Simulation summary

Calculations on ThPSe [#129] with r2SCAN yield a modulus of rigidity (G) of 44 GPa and a Young's modulus (Y) of 114 GPa.
Calculations on GaRhSc2 [#225] with r2SCAN+rVV10 yield a modulus of rigidity (G) of 44 GPa and a Young's modulus (Y) of 117 GPa.
Calculations on TiCoNi2 [Amm2] with r2SCAN yield a modulus of rigidity (G) of 99 GPa and a Young's modulus (Y) of 254 GPa.
Calculations on beta-Pt2Si with r2SCAN yield a modulus of rigidity (G) of 33 GPa and a Young's modulus (Y) of 95 GPa.
With r2SCAN+rVV10, we obtain for GaInTeSe [#187] a modulus of rigidity (G) of 16 GPa and a Young's modulus (Y) of 40 GPa.
With r2SCAN, we obtain for Au2Tl2P2Se6 [#12] a modulus of rigidity (G) of 7 GPa and a Young's modulus (Y) of 18 GPa.
With r2SCAN, we obtain for AgMgGaTe3 [I-42d] a modulus of rigidity (G) of 16 GPa and a Young's modulus (Y) of 42 GPa.
Calculations on Fe3Ni13 [Im-3m] with r2SCAN yield a modulus of rigidity (G) of 106 GPa and a Young's modulus (Y) of 272 GPa.
With r2SCAN, we obtain for SnPtS [#198] a modulus of rigidity (G) of 66 GPa and a Young's modulus (Y) of 169 GPa.
With r2SCAN+rVV10, we obtain for WTl6O12 [#148] a modulus of rigidity (G) of 43 GPa and a Young's modulus (Y) of 119 GPa.
Calculations on Zr2Sr3O7 [#139] with r2SCAN yield a modulus of rigidity (G) of 80 GPa and a Young's modulus (Y) of 202 GPa.
Calculations on Hg2Ge2As3P [#5] with r2SCAN+rVV10 yield a modulus of rigidity (G) of 33 GPa and a Young's modulus (Y) of 84 GPa.